First-principles data

rutile tin(IV) oxide (P42/mnm, #136), Si atom occupying a Sn lattice site | DD-RSH-CAM (remark: the host's gap may be too wide) | transition level above valence band (+1/0) 1.80 eV | transition level below conduction band (+1/0) 2.34 eV
interstitial H inside the layer in free-standing monolayer 2H-MoS2 | dielectric-dependent range-separated hybrid r2SCAN (remark: depends on the cell's size; the same atoms are lower as another defect; such values missed their lab check) | transition level above valence band (0/-1) 2.64 eV | transition level below conduction band (0/-1) 0.11 eV | transition level relative to the vacuum level (0/-1) -4.02 eV
calcium difluoride (Fm-3m, #225), O atom occupying a F lattice site, lowest-energy structure taken separately for each charge | DFT-r2SCAN (remark: not checked against measurements) | transition level above valence band (0/-1) 3.08 eV | pressure coefficient of the transition level's height above the valence band (0/-1) 21 meV/GPa | pressure coefficient of the transition level's depth below the conduction band (0/-1) 46 meV/GPa
indium gallium zinc oxide (P2/m, #10), interstitial O, cation-ordered structure, lowest-energy configuration for each charge state | DFT-r2SCAN (remark: one charge would lose its carrier to a band; not checked against measurements) | transition level above valence band (+1/0) -0.14 eV | pressure coefficient of the transition level's height above the valence band (+1/0) -20 meV/GPa | pressure coefficient of the transition level's depth below the conduction band (+1/0) 40 meV/GPa
2H-molybdenum(IV) selenide, interstitial Zn atom | r2SCAN+rVV10 with HSE06 band edges (remark: a lower state may be missing) | transition level above valence band (+2/+1) 0.47 eV | transition level below conduction band (+2/+1) 0.92 eV | transition level above valence band (+1/0) 0.76 eV | transition level below conduction band (+1/0) 0.63 eV
tetraboron carbide (Cm, #8), interstitial Ta atom | G0W0@r2SCAN + r2SCAN relaxation energies (remark: a lower state may be missing; spin-orbit coupling matters here, and is left out; less sure for a partly filled d or f shell; the host's gap may be too narrow; not converged with the cell's size; not checked against measurements) | transition level above valence band (-1/-3) 3.25 eV
interstitial Zn solute atom in hydrogen-containing amorphous silicon nitride (SiN:H, 20% H), averaged over the lowest-energy site in each cell | HSE06 on r2SCAN geometries (remark: not checked against measurements; the glass is a bond-switching model; the guest binds to a flaw of the glass in some cells) | transition level above valence band (+2/0) 2.14 eV
aluminium antimonide, Ru atom occupying an Al lattice site | G0W0@r2SCAN + r2SCAN+rVV10 relaxation energies (remark: spin-orbit coupling matters here, and is left out; less sure for a partly filled d or f shell; not converged with the cell's size; not checked against measurements) | transition level above valence band (+1/0) 0.78 eV
one excess Ca atom in amorphous carbon hydrogenated to 36 at.% H, averaged over the lowest-energy site in each cell | r2SCAN+rVV10 on r2SCAN geometries (remark: not checked against measurements; the glass is a bond-switching model; charge or spin leaves the guest in some cells) | transition level above valence band (+2/+1) 0.01 eV
Tl_i in amorphous Si3N4, averaged over the lowest-energy site in each cell | r2SCAN+rVV10 on r2SCAN geometries (remark: not checked against measurements; a learned potential made the glass; the guest binds to a flaw of the glass in some cells; charge or spin leaves the guest in some cells; inside a band) | transition level above valence band (+2/+1) -0.22 eV
Rh_i in amorphous HfSiO4, averaged over the lowest-energy site in each cell | DFT-r2SCAN (remark: not checked against measurements; a learned potential made the glass) | transition level above valence band (+3/+2) 0.75 eV | transition level above valence band (+2/+1) 1.85 eV | transition level above valence band (+1/0) 2.65 eV | transition level above valence band (0/-1) 2.97 eV
substitutional Sb on the Mo site in freestanding 2H-MoTe2 monolayer | rev-vdW-DF2 (remark: its spin or shape changed in this method; such values missed their lab check) | transition level above valence band (-1/-2) 1.49 eV | transition level below conduction band (-1/-2) -0.38 eV | transition level relative to the vacuum level (-1/-2) -3.59 eV